Lu$_3$Li$_3$Te$_2$O$_{12}$ (space group P1) / r²SCAN with spin-orbit coupling / r²SCAN spin-splitting energy ΔE at the VBM 24 meV / spin splitting at the bottom of the conduction band with the r2SCAN meta-GGA 0.000 meV / α$_R$ (CBM, r2SCAN) 0.01 eV Å / ΔE$_{valley}$ (VBM, r2SCAN) 24 meV
Hg$_3$Te$_2$At$_2$ (space group R-3m) / r²SCAN with spin-orbit coupling / r²SCAN spin-splitting energy ΔE at the VBM 0.000 meV / valence-band-edge Rashba constant calculated with r²SCAN 0.00 eV Å / spin splitting at the bottom of the conduction band with the r2SCAN meta-GGA 0.000 meV / α$_R$ (CBM, r2SCAN) 0.00 eV Å / ΔE$_{valley}$ (VBM, r2SCAN) 0.000 meV
Cd$_3$Sr$_2$I$_{10}$ (space group R-3m) / r²SCAN with spin-orbit coupling / r²SCAN spin-splitting energy ΔE at the VBM 0.000 meV / valence-band-edge Rashba constant calculated with r²SCAN 0.00 eV Å / spin splitting at the bottom of the conduction band with the r2SCAN meta-GGA 0.000 meV / α$_R$ (CBM, r2SCAN) 0.00 eV Å / ΔE$_{valley}$ (VBM, r2SCAN) 0.000 meV
Rb$_2$PoI$_6$ (space group I4/m) / r²SCAN with spin-orbit coupling / r²SCAN spin-splitting energy ΔE at the VBM 0.000 meV / valence-band-edge Rashba constant calculated with r²SCAN 0.00 eV Å / spin splitting at the bottom of the conduction band with the r2SCAN meta-GGA 0.000 meV / α$_R$ (CBM, r2SCAN) 0.00 eV Å / ΔE$_{valley}$ (VBM, r2SCAN) 0.000 meV
ScCsSe$_2$ (space group P6$_3$/mmc) / r²SCAN with spin-orbit coupling / r²SCAN spin-splitting energy ΔE at the VBM 0.000 meV / valence-band-edge Rashba constant calculated with r²SCAN 0.00 eV Å / spin splitting at the bottom of the conduction band with the r2SCAN meta-GGA 0.000 meV / α$_R$ (CBM, r2SCAN) 0.00 eV Å / ΔE$_{valley}$ (VBM, r2SCAN) 0.000 meV
Y$_2$Li$_3$P$_3$ (space group R-3m) / r²SCAN with spin-orbit coupling / r²SCAN spin-splitting energy ΔE at the VBM 0.000 meV / valence-band-edge Rashba constant calculated with r²SCAN 0.00 eV Å / spin splitting at the bottom of the conduction band with the r2SCAN meta-GGA 0.000 meV / α$_R$ (CBM, r2SCAN) 0.00 eV Å / ΔE$_{valley}$ (VBM, r2SCAN) 0.000 meV